DFT results

| Compound | Case | Functional | Remark | Segregation energy relative to a substitutional site in bulk Ru (negative = favorable segregation) [eV] |
|---|---|---|---|---|
| Zn solute at the (11-24)[1-100] symmetrical tilt grain boundary in hcp Ru | on a Ru site at a distance of 1.8 Å from the grain boundary plane, 1 solute atom per 0.65 nm² of boundary | r²SCAN | this method missed its lab check | -0.29 |